bromellite (beryllium oxide), As incorporated on the O sublattice (As_O), neutral, 1 unpaired electron; DFT-HSE06 (remark: its small supercell probably lowers the symmetry; from a small supercell, whose images affect the defect strongly); distance from As to Be (the nearest Be) 1.96 Å; stretching force constant between As and Be (the nearest Be) 15.1 eV/Å²; distance from As to Be (the 2nd nearest Be) 1.99 Å; stretching force constant between As and Be (the 2nd nearest Be) 13.2 eV/Å²; distance from As to Be (the 3rd nearest Be) 1.99 Å; stretching force constant between As and Be (the 3rd nearest Be) 10.0 eV/Å²
the reaction BH3* → BH2* + H* on Rh(111) precovered with 2.5 Me-amd per nm², 1.57 nm² cell, Me-amd: N,N'-dimethylacetamidinate; harmonic transition-state theory on rev-vdW-DF2 (remark: this method missed its lab check on clean surfaces' barriers; any barrier to entering the layer is left out); log10 of the reaction probability per collision from the gas (300 °C, if the layer doesn't block it) 0.0
amorphous In-Ga-Zn oxide (In:Ga:Zn = 3:1:1), Ga atom (bonded to 4 O and 1 H; to 6 O without the defect; 2.14 Å from the defect) at an O vacancy holding two H (charge 0; as two H on metals; the missing O was bonded to 1 In and 2 Ga; nearest metals Ga at 2.0 Å, Ga at 2.2 Å, In at 2.7 Å, In at 3.4 Å and In at 3.6 Å); DFT-r2SCAN (remark: not checked against measurements; a learned potential made the glass; with the core hole its sign may differ); initial-state Ga 1s binding-energy shift (relative to its element's mean in the defect-free film) 0.34 eV; initial-state Ga 1s binding-energy shift (relative to the same atom without the defect) 0.65 eV
amorphous In-Ga-Zn oxide (In:Ga:Zn = 2:3:1), O atom (bonded to 3 Ga; 3.15 Å from the defect) at an O vacancy (charge 0; the missing O was bonded to 2 In and 2 Ga; nearest metals Ga at 1.6 Å, In at 2.0 Å, In at 2.2 Å, Ga at 2.2 Å and Zn at 3.5 Å); LAK on r²SCAN geometries (remark: such values missed their lab check; a learned potential made the glass); quadrupole coupling C_Q of ¹⁷O 4.99 MHz
Ge(111) covered by 1 ML Br (one per top Ge atom), etch step (*Ge)2GeBr2 + HF(g) → (*Ge)GeBr2F + *GeH (HF breaking the Ge-Ge back bond; once the site has reacted with 1 Br2), 1.25 nm² cell; rev-vdW-DF2//r²SCAN+rVV10 (remark: not checked against measurements; an adsorbed atom starts beneath the surface; includes the strain of a crowded layer); reaction energy (from the separated reactants to the product, at the best site found) -0.19 eV
Cl2 adsorbed on bare Cu(100), coverage 0.99 per nm², reacted: split into 2 × Cl (on Cu), 1 Cl-Cl bond opened; RPBE (remark: the same calculation in r2SCAN+rVV10 missed its lab check); reactive adsorption energy from the gas (negative if exothermic) -3.57 eV
amorphous ternary oxide containing indium and zinc in a mole ratio of 1 to 3, O atom (bonded to 2 In and 2 Zn; to 1 In and 2 Zn without the defect; 3.33 Å from the defect) at interstitial H (charge +1; as a hydroxyl; nearest metals Zn at 2.3 Å, Zn at 2.5 Å, In at 2.6 Å, In at 2.9 Å and Zn at 2.9 Å); LAK on r²SCAN geometries (remark: such values missed their lab check; a learned potential made the glass; includes a lasting rearrangement of the glass); quadrupole coupling C_Q of ¹⁷O 2.94 MHz
[Pd(C5H7O2)(OH)(H2O)] in water, square planar, singlet, ligand bound by 2 carbonyl O; ligand, in any protonation state: acetylacetonate; B3LYP-D4/C-PCM with 12 explicit outer waters; mean bond length from Pd to the ligand's carbonyl O 2.002 Å; mean bond length from Pd to hydroxide 2.010 Å; mean bond length from Pd to water 2.065 Å; number of hydrogen bonds donated to the outer waters 3; number of hydrogen bonds accepted from the outer waters 5
amorphous SnO2, one triplet O2 molecule, at one cell's lowest site, centred 2.16 Å from the nearest atom of the undisturbed glass, closest contact O to O 2.27 Å, at rest; r²SCAN+rVV10 (remark: a learned potential made the glass; the search can miss sites where the gas takes an electron or reacts); harmonic wavenumber of the guest with the glass held still (highest mode) 1470 cm-1; harmonic wavenumber of the guest with the glass held still (2nd highest mode) 390 cm-1; harmonic wavenumber of the guest with the glass held still (3rd highest mode) 320 cm-1; harmonic wavenumber of the guest with the glass held still (4th highest mode) 230 cm-1; harmonic wavenumber of the guest with the glass held still (5th highest mode) 170 cm-1; harmonic wavenumber of the guest with the glass held still (6th highest mode) 110 cm-1
Ga dangling bond backed by two As atoms and one O atom near the Al2O3 interface with the cation-terminated (001) face of In0.5Ga0.5As, 0.5 Å into the In0.5Ga0.5As from interface 1, the upper cation-terminated (001) face of In0.5Ga0.5As against Al2O3, total charge 0, reaction: among the atoms of Ga• + HCl, a step that breaks As-In, In-O, O-Al and Cl-H and forms In-O, In-Cl, Ga-H and Al-O; r²SCAN + harmonic transition-state theory (remark: one path at one site in one model; a more direct path may be much lower; an end point may not be fully relaxed; only H's modes are counted; no tunnelling; not checked against measurements); kinetic isotope effect on the reverse rate, hydrogen over deuterium (at 125 °C) 2.6; kinetic isotope effect on the reverse rate, hydrogen over deuterium (at 400 °C) 1.9
clean anatase TiO2(101), Ta atom (bonded to 5 Cl, and to O of the surface) of intact adsorbed TaCl5, coverage 0.86 per nm²; HSE06 ΔSCF on r²SCAN+rVV10 geometries (remark: its lab check passed, but had no case like this; its calibration, in a metal, may not carry over; less sure for a transition metal in a compound); core-level Ta 4f7/2 binding energy (from the vacuum level of the adsorbate-free surface, calibrated to one measured line) 32.37 eV
silicon (space group Fd-3m), Ru interstitial at the 90° Shockley partial dislocation, Burgers vector 1/6⟨112⟩, line along ⟨110⟩, glide plane (111), core structure: glide set, with the single-period reconstruction, one defect per 15.4 Å of line; DFT-r2SCAN; distance from Ru to its nearest atom (in the bulk, charge 0) 2.44 Å; Löwdin charge of Ru (in the bulk, charge 0) 0.22 e; Hirshfeld moment of Ru (in the bulk, charge 0) 0.96 μB; relaxation volume (in the bulk, charge 0) 2.2 Å³
cation-anion co-doped m-ZrO2 (P21/c), Sc on 6.25% of cation sites, Cl on 3.12% of anion sites, stress-free, one quasi-random Zr30Sc2O62Cl2 cell; DFT-HSE06; mean static permittivity (at fixed strain) 19.9; lowest principal static permittivity (at fixed strain) 16.8; middle principal static permittivity (at fixed strain) 20.9; highest principal static permittivity (at fixed strain) 22.0
bixbyite indium oxide (space group Ia-3), Sn incorporated on the In sublattice neighboring N incorporated on the O sublattice (Sn_In–N_O), charge +1, spin 1/2, on the In site with 6 O at a mean 2.18 Å, about C1 symmetry, nucleus: O with 4 In at 2.16 to 2.23 Å, 2.81 Å from the atom with the most spin; DFT-HSE06; isotropic ¹⁷O hyperfine coupling a -12.3 MHz; axial ¹⁷O hyperfine coupling b (A∥ = a + 2b) -8.02 MHz; quadrupole coupling eQVzz/h of ¹⁷O 0.98 MHz; field-gradient asymmetry η 0.34; net spin on the atom (in its Voronoi cell) 0.044 electrons; net s spin on the atom (in its PAW sphere) 0.002 electrons
Si4O5N2/Si(001) interface, Si atom (bonded to 4 Si at 2.34 to 2.37 Å; 2.6 Å from the defect's centre; 7.5 Å into the Si from the other interface) at interstitial H (charge -1; 7.9 Å into the Si from the interface) in a stack; r²SCAN ΔSCF on HSE06 geometries (remark: atoms' shifts narrowly missed their lab check; one small model of the interface; the frozen core made Si's shifts 12% too large in test molecules); core-level Si 2p binding-energy shift (relative to the mean line inside the Si without the defect) -0.56 eV
HMe-amd adsorbed on Al/Ru-terminated RuAl(110), HMe-amd: N,N'-dimethylacetamidine; r²SCAN+rVV10//rev-vdW-DF2 (remark: the same calculation in rev-vdW-DF2 missed its lab check on binding energies; the slab's lower magnetic state isn't used); harmonic free energy of adsorption at 10 Pa (200 °C) -0.72 eV; harmonic free energy of adsorption at 10 Pa (300 °C) -0.40 eV; harmonic free energy of adsorption at 10 Pa (400 °C) -0.08 eV
single Zr adatom at a densely packed step edge of Ir(100); transition-state theory on PBEsol with r²SCAN+rVV10's prefactor (remark: the same calculation in r2SCAN+rVV10 missed its lab check on barriers); rate per path of descending the step by a hop (25 °C) 1.4e-18 s⁻¹; rate per path of descending the step by a hop (100 °C) 1.7e-12 s⁻¹; rate per path of descending the step by a hop (250 °C) 1.4e-05 s⁻¹; rate per path of descending the step by a hop (400 °C) 0.10 s⁻¹
an O vacancy near the interface of nitrided SiO2 on the polar faces of 4H-SiC, 2.1 Å into the amorphous SiO2 from interface 1, the Si face, (0001), of 4H-SiC against nitrided SiO2, total charge +1, reaction: Si-H-Si → Si-Si + H on a nearby anion; r²SCAN + transition-state theory with a kT/h prefactor (remark: one path at one site in one model; not checked against measurements); log10 of the zero-point-corrected forward rate per second (at 125 °C) -19.9; log10 of the zero-point-corrected forward rate per second (at 400 °C) -6.2; log10 of the zero-point-corrected reverse rate per second (at 125 °C) 0.8; log10 of the zero-point-corrected reverse rate per second (at 400 °C) 6.0
OH-terminated β-Ga2O3(010) with 5.8 terminal OH/nm² plus 5.8 bridging OH/nm², reaction O-GaMe2* + O → O-GaOMe* + Me (ligand's substitution by a radical; following O-H* + GaMe3 → O-GaMe2* + CH4; the grafted Ga is bonded to one O and one OH of the surface), 1.37 nm² cell; rev-vdW-DF2//r²SCAN+rVV10 (remark: not checked against measurements); adsorption energy before reaction (negative if bound) -0.68 eV; reaction energy (from the separated reactants to the separated products) -1.82 eV
gaseous SnH3(vinyl), name: trihydrido(vinyl)tin; G0W0@ωB97X-D3(BJ)//ωB97X-D3(BJ); binding energy of occupied level 1 (counted from the highest, with levels of like energy grouped) 10.4 eV
gaseous Ru(NMe2), name: (dimethylamido)ruthenium; binary-encounter-Bethe (BEB) theory on G0W0 levels//ωB97X-D3(BJ) (remark: not checked against measurements); peak total electron-impact ionization cross section 17.9 Å²; electron energy at the peak of the ionization cross section 68 eV
amorphous In-Ga-Zn oxide (In:Ga:Zn = 1:2:1), O atom (bonded to 3 Ga and 1 Zn; 3.04 Å from the defect) at interstitial H (charge +1; as a hydroxyl; nearest metals Ga at 2.4 Å, Ga at 2.4 Å, Zn at 2.6 Å, Zn at 2.7 Å and In at 2.8 Å); LAK on r²SCAN geometries (remark: such values missed their lab check; a learned potential made the glass); quadrupole coupling C_Q of ¹⁷O 3.38 MHz
Mg+Mo co-substituted HfO2 with the tetragonal P42/nmc structure (cation-site fractions: 6.25% Mg, 6.25% Mo), stress-free, one quasi-random Hf28Mg2Mo2O64 cell; DFT (LDA) (remark: not checked against measurements; the tetragonal cell is distorted, and is tetragonal only on average); shortest edge of the pseudocubic cell 5.019 Å; middle edge of the pseudocubic cell 5.019 Å; longest edge of the pseudocubic cell 5.092 Å
gaseous GeCl(OH), name: chloro(hydroxo)germanium; binary-encounter-Bethe (BEB) theory on G0W0 levels//ωB97X-D3(BJ) (remark: this method missed its lab check); peak total electron-impact ionization cross section 8.78 Å²